Calculations on the Mo-Pt-Rh compound Mo₂PtRh in I4/mmm with PBEsol yield a mean atomic volume of 14.6 Å³ per atom.
With PBEsol, we obtain for CdSbAs in P3m1 a θ_D from the mean sound velocity of 210.2 K.